1. In2AsBi [P-4m2, No. 115]: PBEsol formation energy from the elements 0.1 eV/atom
2. LaInN2 [P4/mmm], at 12 GPa: PBEsol electronic DOS in a window of about ±0.2 eV centered on the Fermi energy 0.280 states/eV per atom
3. NaAlHf2O6 [P4/mmm]: r²SCAN ρ_calc 6.489 g/cm³, mean nearest-neighbour (NN) spacing 2.144 Å, unit-cell parameter a 4.001 Å, c lattice constant 8.038 Å, mean distance d_avg of the 20 nearest atoms from the Na site 3.224 Å
4. Ni4SiGe3 [Pm], -1% uniaxial strain along [010]: r²SCAN V/N 13 A^3/atom
5. ordered PbTe0.5S0.5 [R-3m, No. 166], +2% axial strain in the [11-20] direction: MACE-MPA-0 (machine-learned potential) V/N 31 A^3/atom
6. V2Si3C5 [P3m1, No. 156]: MACE-MPA-0 (machine-learned potential) frequency of the lowest Γ-point optical mode (negative values denote imaginary frequencies) 97.46 cm-1
7. ordered Ge0.25Si0.75O2 [Pmmm, No. 47], +0.75% shear, axes [001] and [100]: PBEsol E_strain 0.283 meV per atom, stress in shear 1.462 GPa
8. YSc4In2N7 [R3m, No. 160]: AM05 directional harmonic mean hole mass ⟨1/mh*⟩⁻¹ 0.402 m_0